Simulation summary

[RPBE] Si diffusion along the (21-31) twin boundary in hcp Ru (remark: the same calculation in r2SCAN missed its lab check): migration barrier of the pair of substitutional Si and a vacancy on Ru sites (along [-12-1-3]) = 1.30 eV, migration barrier of the pair of substitutional Si and a vacancy on Ru sites (in the plane, perpendicular to [-12-1-3]) = 1.81 eV, migration barrier of the Si interstitial or interstitialcy (along [-12-1-3]) = 1.60 eV, migration barrier of the Si interstitial or interstitialcy (in the plane, perpendicular to [-12-1-3]) = 2.03 eV